crystal  space group  method  remark  enthalpy of formation [eV/atom]
SnPd5As  P4/mmm, No. 123  DFT-HSE06  doubtful: it includes the strain energy of another functional's geometry  -0.67
IrTaSi  F-43m, No. 216  TPSS  -  -0.63
Hg2Mg3S2Te3  Imm2  PET-MAD-S 1.6 (machine-learned potential)  -  -0.87
NiCoZrSi2  I-4m2, No. 119  SevenNet-0 (machine-learned potential)  -  -0.82
TaVCo6  Cmmm  AM05  doubtful: it includes the strain energy of another functional's geometry  -0.13
Sn3Ir3Ru3In2Mg  Imm2, No. 44  DFT-PBEsol  -  -0.14
PdCu3  Pmm2  PET-MAD-S 1.6 (machine-learned potential)  -  -0.07
AlAgS2  C2/c, No. 15  DFT (LDA)  -  -0.76